an O vacancy with added 2 H near the interface of amorphous Al2O3 on amorphous InGaZnO4, 1.4 Å into the amorphous Al2O3 from interface 2 by HISS (remark: one site in one model; one charge is only metastable; the same calculation in HSE06 missed its lab check) -> transition level above valence band of amorphous InGaZnO4 (+2/0) 4.53 eV
vacant O site near the boundary between non-crystalline SiO2 and non-crystalline InGaZnO4, 6.3 Å into the a-InGaZnO4 from interface 2 by TASK (remark: one site in one model; the glass itself may hold the carrier; an unsure charge correction; a lower structure may be missing; the same calculation in HSE06 missed its lab check) -> transition level above valence band of amorphous InGaZnO4 (+2/0) 2.35 eV